Calculated properties

According to DFT (r2SCAN), Ca2Pd4Ga3Al (P-4m2) has an imaginary part of the interband dielectric function at 3 eV of 5.2 and an imaginary part of the interband dielectric function at 5 eV of 5.8.
According to DFT (r2SCAN), BaCaCuGe3 (Fmmm) has an imaginary part of the interband dielectric function at 3 eV of 13 and an imaginary part of the interband dielectric function at 5 eV of 6.9.
At the DFT (r2SCAN) level, Hf6Al6N (Fd-3m) shows an imaginary part of the interband dielectric function at 3 eV of 17 and an imaginary part of the interband dielectric function at 5 eV of 9.5.
According to DFT (r2SCAN), Fe3Ge (Pm-3n) has an imaginary part of the interband dielectric function at 3 eV of 12 and an imaginary part of the interband dielectric function at 5 eV of 6.5.
At the DFT (r2SCAN) level, BaCuGe (Pnma) shows an imaginary part of the interband dielectric function at 0.5 eV of 14, an imaginary part of the interband dielectric function at 0.75 eV of 14, an imaginary part of the interband dielectric function at 1 eV of 19, an imaginary part of the interband dielectric function at 1.25 eV of 13, an imaginary part of the interband dielectric function at 1.5 eV of 12 and an imaginary part of the interband dielectric function at 2 eV of 13.
At the DFT (r2SCAN) level, CaMgIn2 (P4/mmm) shows an imaginary part of the interband dielectric function at 3 eV of 5.4 and an imaginary part of the interband dielectric function at 5 eV of 4.7.
According to DFT (r2SCAN), Au2Zn2Bi (I4/mmm) has an imaginary part of the interband dielectric function at 3 eV of 11 and an imaginary part of the interband dielectric function at 5 eV of 4.7.
According to DFT (r2SCAN), SrPd2Ga5 (Immm) has an imaginary part of the interband dielectric function at 0.5 eV of 51, an imaginary part of the interband dielectric function at 0.75 eV of 46, an imaginary part of the interband dielectric function at 1 eV of 44, an imaginary part of the interband dielectric function at 1.25 eV of 41, an imaginary part of the interband dielectric function at 1.5 eV of 36 and an imaginary part of the interband dielectric function at 2 eV of 23.
According to DFT (r2SCAN), Au7Sb3 (Immm) has an imaginary part of the interband dielectric function at 0.5 eV of 115, an imaginary part of the interband dielectric function at 0.75 eV of 79, an imaginary part of the interband dielectric function at 1 eV of 63, an imaginary part of the interband dielectric function at 1.25 eV of 50, an imaginary part of the interband dielectric function at 1.5 eV of 34 and an imaginary part of the interband dielectric function at 2 eV of 20.
At the DFT (r2SCAN) level, Pt4ZnSi3 (Pm) shows an imaginary part of the interband dielectric function at 3 eV of 19 and an imaginary part of the interband dielectric function at 5 eV of 10.
At the DFT (r2SCAN) level, W3Pt11 (Amm2) shows an imaginary part of the interband dielectric function at 0.5 eV of 94, an imaginary part of the interband dielectric function at 0.75 eV of 58, an imaginary part of the interband dielectric function at 1 eV of 48, an imaginary part of the interband dielectric function at 1.25 eV of 42, an imaginary part of the interband dielectric function at 1.5 eV of 41 and an imaginary part of the interband dielectric function at 2 eV of 38.
According to DFT (r2SCAN), PdAl2 (Pnma) has an imaginary part of the interband dielectric function at 0.5 eV of 45, an imaginary part of the interband dielectric function at 0.75 eV of 33, an imaginary part of the interband dielectric function at 1 eV of 28, an imaginary part of the interband dielectric function at 1.25 eV of 27, an imaginary part of the interband dielectric function at 1.5 eV of 28 and an imaginary part of the interband dielectric function at 2 eV of 27.
According to DFT (r2SCAN), YMgCu2 (Fm-3m) has an imaginary part of the interband dielectric function at 3 eV of 9.3 and an imaginary part of the interband dielectric function at 5 eV of 6.0.
At the DFT (r2SCAN) level, TiTa3 (P4/mmm) shows an imaginary part of the interband dielectric function at 3 eV of 15 and an imaginary part of the interband dielectric function at 5 eV of 17.
According to DFT (r2SCAN), Pd4Ga (Fdd2) has an imaginary part of the interband dielectric function at 3 eV of 11 and an imaginary part of the interband dielectric function at 5 eV of 6.1.
According to DFT (r2SCAN), Ca2Mg3Au2Al (Cm) has an imaginary part of the interband dielectric function at 0.5 eV of 90, an imaginary part of the interband dielectric function at 0.75 eV of 54, an imaginary part of the interband dielectric function at 1 eV of 36, an imaginary part of the interband dielectric function at 1.25 eV of 21, an imaginary part of the interband dielectric function at 1.5 eV of 16 and an imaginary part of the interband dielectric function at 2 eV of 13.
According to DFT (r2SCAN), Ca2Ni2Ag (Immm) has an imaginary part of the interband dielectric function at 3 eV of 9.6 and an imaginary part of the interband dielectric function at 5 eV of 2.7.
At the DFT (r2SCAN) level, LaCuAgSn2 (I-4m2) shows an imaginary part of the interband dielectric function at 3 eV of 13 and an imaginary part of the interband dielectric function at 5 eV of 8.2.
At the DFT (r2SCAN) level, NbNiSi (Pnma) shows an imaginary part of the interband dielectric function at 0.5 eV of 59, an imaginary part of the interband dielectric function at 0.75 eV of 30, an imaginary part of the interband dielectric function at 1 eV of 24, an imaginary part of the interband dielectric function at 1.25 eV of 26, an imaginary part of the interband dielectric function at 1.5 eV of 26 and an imaginary part of the interband dielectric function at 2 eV of 22.
At the DFT (r2SCAN) level, Ba2Pt (P4_2/mnm) shows an imaginary part of the interband dielectric function at 0.5 eV of 13, an imaginary part of the interband dielectric function at 0.75 eV of 27, an imaginary part of the interband dielectric function at 1 eV of 23, an imaginary part of the interband dielectric function at 1.25 eV of 21, an imaginary part of the interband dielectric function at 1.5 eV of 16 and an imaginary part of the interband dielectric function at 2 eV of 7.7.
At the DFT (r2SCAN) level, RhSn (P6_3/mmc) shows an imaginary part of the interband dielectric function at 3 eV of 7.2 and an imaginary part of the interband dielectric function at 5 eV of 11.
According to r2SCAN+rVV10, SrCaZn2Bi4 (I4mm) has an imaginary part of the interband dielectric function at 0.5 eV of 25, an imaginary part of the interband dielectric function at 0.75 eV of 16, an imaginary part of the interband dielectric function at 1 eV of 6.7, an imaginary part of the interband dielectric function at 1.25 eV of 4.0, an imaginary part of the interband dielectric function at 1.5 eV of 5.7 and an imaginary part of the interband dielectric function at 2 eV of 12.
According to DFT (r2SCAN), ordered Mg2.5Zn0.5Ga (P6_3/mmc) has an imaginary part of the interband dielectric function at 0.5 eV of 34, an imaginary part of the interband dielectric function at 0.75 eV of 21, an imaginary part of the interband dielectric function at 1 eV of 45, an imaginary part of the interband dielectric function at 1.25 eV of 42, an imaginary part of the interband dielectric function at 1.5 eV of 29 and an imaginary part of the interband dielectric function at 2 eV of 57.
At the DFT (r2SCAN) level, Ca2MgGa3Al4 (P-4m2) shows an imaginary part of the interband dielectric function at 3 eV of 25 and an imaginary part of the interband dielectric function at 5 eV of 4.9.
At the DFT (r2SCAN) level, WPd2Pt3 (Cmmm) shows an imaginary part of the interband dielectric function at 3 eV of 24 and an imaginary part of the interband dielectric function at 5 eV of 6.2.
According to DFT (r2SCAN), Zr3InN (Cmcm) has an imaginary part of the interband dielectric function at 0.5 eV of 35, an imaginary part of the interband dielectric function at 0.75 eV of 27, an imaginary part of the interband dielectric function at 1 eV of 20, an imaginary part of the interband dielectric function at 1.25 eV of 19, an imaginary part of the interband dielectric function at 1.5 eV of 20 and an imaginary part of the interband dielectric function at 2 eV of 18.
According to DFT (r2SCAN), ScMg2In (P4/mmm) has an imaginary part of the interband dielectric function at 0.5 eV of 31, an imaginary part of the interband dielectric function at 0.75 eV of 22, an imaginary part of the interband dielectric function at 1 eV of 19, an imaginary part of the interband dielectric function at 1.25 eV of 18, an imaginary part of the interband dielectric function at 1.5 eV of 16 and an imaginary part of the interband dielectric function at 2 eV of 17.
According to DFT (r2SCAN), ScZnAl (P6_3/mmc) has an imaginary part of the interband dielectric function at 0.5 eV of 21, an imaginary part of the interband dielectric function at 0.75 eV of 20, an imaginary part of the interband dielectric function at 1 eV of 20, an imaginary part of the interband dielectric function at 1.25 eV of 22, an imaginary part of the interband dielectric function at 1.5 eV of 22 and an imaginary part of the interband dielectric function at 2 eV of 13.
At the DFT (r2SCAN) level, TaNb5W4 (P4/mmm) shows an imaginary part of the interband dielectric function at 3 eV of 20 and an imaginary part of the interband dielectric function at 5 eV of 23.
At the DFT (r2SCAN) level, La2RhGa3 (Fmmm) shows an imaginary part of the interband dielectric function at 3 eV of 10 and an imaginary part of the interband dielectric function at 5 eV of 8.5.
At the DFT (r2SCAN) level, LaMg5Rh2 (Immm) shows an imaginary part of the interband dielectric function at 0.5 eV of 100, an imaginary part of the interband dielectric function at 0.75 eV of 64, an imaginary part of the interband dielectric function at 1 eV of 38, an imaginary part of the interband dielectric function at 1.25 eV of 30, an imaginary part of the interband dielectric function at 1.5 eV of 19 and an imaginary part of the interband dielectric function at 2 eV of 12.
According to DFT (r2SCAN), CaYMgAg (P4mm) has an imaginary part of the interband dielectric function at 3 eV of 6.6 and an imaginary part of the interband dielectric function at 5 eV of 3.7.